First-principles data

| compound | space group | case | method | remark | surface energy γ [J/m²] |
|---|---|---|---|---|---|
| ordered In<sub>0.5</sub>Al<sub>0.5</sub>O (0001) | No. 166 | - | r²SCAN+rVV10 | - | 0.79 |
| RhZr<sub>24</sub>O<sub>47</sub> (102) | No. 1 | - | PBEsol | may be polar | 1.50 |
| Pt4CuAl | P21/m | (001) surface | r2SCAN | - | 1.23 |
| GaAl31Sb38 | R3 | (10-11) surface | r²SCAN+rVV10 | may be polar | 0.76 |
| Ba<sub>40</sub>RuBi<sub>16</sub>O<sub>15</sub> (211) | No. 107 | - | r²SCAN+rVV10 | perhaps lowered by a distortion | 0.59 |
| Lu<sub>12</sub>Zr<sub>11</sub>PO<sub>41</sub>N (111) | No. 1 | - | r2SCAN | - | 0.93 |
| Ga<sub>2</sub>IrO<sub>6</sub> (100) | No. 58 | - | r2SCAN | - | 0.76 |
| LiMgZnAlS<sub>4</sub> (001) | No. 7 | - | r2SCAN | - | 0.61 |
| Li<sub>3</sub>Ta<sub>8</sub>Ru<sub>3</sub>Ir<sub>5</sub>Sn<sub>3</sub>Ge<sub>5</sub> (0001) | No. 160 | - | r2SCAN | may be polar | 1.85 |
| Ba3Sn2O7 | I4/mmm | (001) surface | r2SCAN | - | 0.54 |
| Ca<sub>2</sub>Cu<sub>2</sub>Al (100) | No. 71 | - | r2SCAN | - | 0.77 |
| ThOs<sub>2</sub>P<sub>2</sub> (110) | No. 129 | - | r2SCAN | - | 1.71 |